CrRhPt (I4mm, No. 107) was studied in r2SCAN meta-GGA, where its ωp equals 4.81 eV, its square root of the mean-square Fermi velocity equals 4.64 ×10⁵ m/s, its resistivity–mean free path product (ρλ) equals 10.8 ×10⁻¹⁶ Ω m², its plasma frequency along the direction where it is lowest equals 3.29 eV, its ħω_p (max) equals 5.42 eV and its ρλ product along the best axis equals 8.92 ×10⁻¹⁶ Ω m².
HfZr3In2C2 (P3m1, No. 156) was studied in r2SCAN meta-GGA, where its ωp equals 3.80 eV, its square root of the mean-square Fermi velocity equals 6.27 ×10⁵ m/s, its resistivity–mean free path product (ρλ) equals 22.1 ×10⁻¹⁶ Ω m², its plasma frequency along the direction where it is lowest equals 1.57 eV, its ħω_p (max) equals 4.52 eV and its ρλ product along the best axis equals 16.1 ×10⁻¹⁶ Ω m².
LaPdPtSi2 (P4/nmm, No. 129) was studied in r2SCAN meta-GGA, where its ωp equals 4.47 eV, its square root of the mean-square Fermi velocity equals 5.47 ×10⁵ m/s, its resistivity–mean free path product (ρλ) equals 14.2 ×10⁻¹⁶ Ω m², its plasma frequency along the direction where it is lowest equals 2.44 eV, its ħω_p (max) equals 5.19 eV and its ρλ product along the best axis equals 10.7 ×10⁻¹⁶ Ω m².
Within r2SCAN+rVV10, Gd2PCl2 (P-3m1) is found to have an ωp of 3.06 eV, a square root of the mean-square Fermi velocity of 5.48 ×10⁵ m/s, a resistivity–mean free path product (ρλ) of 29.2 ×10⁻¹⁶ Ω m², a plasma frequency along the direction where it is lowest of 0.51 eV, a ħω_p (max) of 3.73 eV and a ρλ product along the best axis of 19.7 ×10⁻¹⁶ Ω m².
Lu3Ru2Pd (P4/mmm, No. 123) was studied in r2SCAN meta-GGA, where its ωp equals 4.64 eV, its square root of the mean-square Fermi velocity equals 6.66 ×10⁵ m/s, its resistivity–mean free path product (ρλ) equals 16.1 ×10⁻¹⁶ Ω m², its plasma frequency along the direction where it is lowest equals 4.49 eV, its ħω_p (max) equals 4.94 eV and its ρλ product along the best axis equals 15.7 ×10⁻¹⁶ Ω m².
Within r2SCAN meta-GGA, Ti3NbGe2C2 (P3m1, No. 156) is found to have an ωp of 4.58 eV, a square root of the mean-square Fermi velocity of 4.85 ×10⁵ m/s, a resistivity–mean free path product (ρλ) of 12.6 ×10⁻¹⁶ Ω m², a plasma frequency along the direction where it is lowest of 3.38 eV, a ħω_p (max) of 5.08 eV and a ρλ product along the best axis of 10.4 ×10⁻¹⁶ Ω m².
Fe4Co8Ga3Ge (R-3m) was studied in r2SCAN meta-GGA, where its ωp equals 5.44 eV, its square root of the mean-square Fermi velocity equals 7.12 ×10⁵ m/s, its resistivity–mean free path product (ρλ) equals 13.5 ×10⁻¹⁶ Ω m², its plasma frequency along the direction where it is lowest equals 5.21 eV, its ħω_p (max) equals 5.56 eV and its ρλ product along the best axis equals 12.7 ×10⁻¹⁶ Ω m².
Within r2SCAN meta-GGA, Mn4Co3Ru (Pmmm, No. 47) is found to have an ωp of 3.75 eV, a square root of the mean-square Fermi velocity of 2.87 ×10⁵ m/s, a resistivity–mean free path product (ρλ) of 11.6 ×10⁻¹⁶ Ω m², a plasma frequency along the direction where it is lowest of 3.13 eV, a ħω_p (max) of 4.05 eV and a ρλ product along the best axis of 9.96 ×10⁻¹⁶ Ω m².
MgNi4Bi (F-43m, No. 216) was studied in r2SCAN meta-GGA, where its ωp equals 3.06 eV, its square root of the mean-square Fermi velocity equals 2.40 ×10⁵ m/s and its resistivity–mean free path product (ρλ) equals 13.1 ×10⁻¹⁶ Ω m².
Zr8Co2Ru (C2/m, No. 12) was studied in r2SCAN meta-GGA, where its ωp equals 2.30 eV, its square root of the mean-square Fermi velocity equals 2.33 ×10⁵ m/s, its resistivity–mean free path product (ρλ) equals 24.2 ×10⁻¹⁶ Ω m², its plasma frequency along the direction where it is lowest equals 1.83 eV, its ħω_p (max) equals 2.70 eV and its ρλ product along the best axis equals 20.2 ×10⁻¹⁶ Ω m².
Sr2Ca2In2N (I41/amd) was studied in r2SCAN meta-GGA, where its ωp equals 2.27 eV, its square root of the mean-square Fermi velocity equals 4.27 ×10⁵ m/s, its resistivity–mean free path product (ρλ) equals 42.8 ×10⁻¹⁶ Ω m², its plasma frequency along the direction where it is lowest equals 1.67 eV, its ħω_p (max) equals 2.51 eV and its ρλ product along the best axis equals 33.1 ×10⁻¹⁶ Ω m².
Within r2SCAN+rVV10, Rb2TlAg2Br7 (I4/mmm, No. 139) is found to have an ωp of 2.42 eV, a square root of the mean-square Fermi velocity of 6.36 ×10⁵ m/s, a resistivity–mean free path product (ρλ) of 54.0 ×10⁻¹⁶ Ω m², a plasma frequency along the direction where it is lowest of 0.29 eV, a ħω_p (max) of 2.95 eV and a ρλ product along the best axis of 36.2 ×10⁻¹⁶ Ω m².
Within r2SCAN meta-GGA, SrMg11Pd (C2/m, No. 12) is found to have an ωp of 4.77 eV, a square root of the mean-square Fermi velocity of 6.18 ×10⁵ m/s, a resistivity–mean free path product (ρλ) of 14.7 ×10⁻¹⁶ Ω m², a plasma frequency along the direction where it is lowest of 4.57 eV, a ħω_p (max) of 5.03 eV and a ρλ product along the best axis of 13.8 ×10⁻¹⁶ Ω m².
Within r2SCAN meta-GGA, SrLaAuSn (F-43m, No. 216) is found to have an ωp of 0.48 eV, a square root of the mean-square Fermi velocity of 3.31 ×10⁵ m/s and a resistivity–mean free path product (ρλ) of 807 ×10⁻¹⁶ Ω m².
TiNiC (P-62m, No. 189) was studied in r2SCAN meta-GGA, where its ωp equals 1.73 eV, its square root of the mean-square Fermi velocity equals 2.26 ×10⁵ m/s, its resistivity–mean free path product (ρλ) equals 44.6 ×10⁻¹⁶ Ω m², its plasma frequency along the direction where it is lowest equals 1.46 eV, its ħω_p (max) equals 2.16 eV and its ρλ product along the best axis equals 31.9 ×10⁻¹⁶ Ω m².
Y3Se (R-3m, No. 166) was studied in r2SCAN+rVV10, where its ωp equals 2.00 eV, its square root of the mean-square Fermi velocity equals 2.51 ×10⁵ m/s, its resistivity–mean free path product (ρλ) equals 33.6 ×10⁻¹⁶ Ω m², its plasma frequency along the direction where it is lowest equals 1.42 eV, its ħω_p (max) equals 2.24 eV and its ρλ product along the best axis equals 27.4 ×10⁻¹⁶ Ω m².
Within r2SCAN meta-GGA, La4Si2Sb (I-42d, No. 122) is found to have an ωp of 1.74 eV, a square root of the mean-square Fermi velocity of 1.92 ×10⁵ m/s, a resistivity–mean free path product (ρλ) of 34.2 ×10⁻¹⁶ Ω m², a plasma frequency along the direction where it is lowest of 1.35 eV, a ħω_p (max) of 2.33 eV and a ρλ product along the best axis of 20.6 ×10⁻¹⁶ Ω m².
Within r2SCAN meta-GGA, Zr4PdAl (I422, No. 97) is found to have an ωp of 2.46 eV, a square root of the mean-square Fermi velocity of 2.04 ×10⁵ m/s, a resistivity–mean free path product (ρλ) of 19.5 ×10⁻¹⁶ Ω m², a plasma frequency along the direction where it is lowest of 2.03 eV, a ħω_p (max) of 3.14 eV and a ρλ product along the best axis of 13.9 ×10⁻¹⁶ Ω m².
Within r2SCAN+rVV10, Ba4BiI3 (P2/c, No. 13) is found to have an ωp of 3.03 eV, a square root of the mean-square Fermi velocity of 5.68 ×10⁵ m/s, a resistivity–mean free path product (ρλ) of 31.7 ×10⁻¹⁶ Ω m², a plasma frequency along the direction where it is lowest of 2.67 eV, a ħω_p (max) of 3.28 eV and a ρλ product along the best axis of 27.8 ×10⁻¹⁶ Ω m².
Within r2SCAN+rVV10, Zr3BiTe (P2_1/m, No. 11) is found to have an ωp of 2.54 eV, a square root of the mean-square Fermi velocity of 3.23 ×10⁵ m/s, a resistivity–mean free path product (ρλ) of 26.4 ×10⁻¹⁶ Ω m², a plasma frequency along the direction where it is lowest of 2.37 eV, a ħω_p (max) of 2.84 eV and a ρλ product along the best axis of 22.4 ×10⁻¹⁶ Ω m².
Within r2SCAN meta-GGA, Li2AgZnF8 (Cmmm, No. 65) is found to have an ωp of 1.47 eV, a square root of the mean-square Fermi velocity of 1.75 ×10⁵ m/s, a resistivity–mean free path product (ρλ) of 43.1 ×10⁻¹⁶ Ω m², a plasma frequency along the direction where it is lowest of 0.13 eV, a ħω_p (max) of 2.54 eV and a ρλ product along the best axis of 14.5 ×10⁻¹⁶ Ω m².
Within r2SCAN meta-GGA, Y8RhGa2 (C2/m, No. 12) is found to have an ωp of 1.78 eV, a square root of the mean-square Fermi velocity of 2.16 ×10⁵ m/s, a resistivity–mean free path product (ρλ) of 35.8 ×10⁻¹⁶ Ω m², a plasma frequency along the direction where it is lowest of 1.61 eV, a ħω_p (max) of 1.96 eV and a ρλ product along the best axis of 29.8 ×10⁻¹⁶ Ω m².
Within r2SCAN+rVV10, Ba5VN5 (C2/m, No. 12) is found to have an ωp of 0.34 eV, a square root of the mean-square Fermi velocity of 1.43 ×10⁵ m/s, a resistivity–mean free path product (ρλ) of 708 ×10⁻¹⁶ Ω m², a plasma frequency along the direction where it is lowest of 0.14 eV, a ħω_p (max) of 0.54 eV and a ρλ product along the best axis of 296 ×10⁻¹⁶ Ω m².
Within r2SCAN meta-GGA, Ag2Zn3 (Immm, No. 71) is found to have an ωp of 8.78 eV, a square root of the mean-square Fermi velocity of 13.2 ×10⁵ m/s, a resistivity–mean free path product (ρλ) of 8.84 ×10⁻¹⁶ Ω m², a plasma frequency along the direction where it is lowest of 7.91 eV, a ħω_p (max) of 9.48 eV and a ρλ product along the best axis of 7.89 ×10⁻¹⁶ Ω m².